The (100) face of AsTeU (space group P4/nmm) (10.2 Å film) was studied in PBEsol+SOC, where its work function equals 4.28 eV.
Within vdW-DF3-opt2, an O atom occupying a N lattice site in Ca2NPdRh (space group P4/mmm) (1 in 6) is found to have a density of states within about 0.4 eV of the Fermi level of 0.458 states/eV per atom.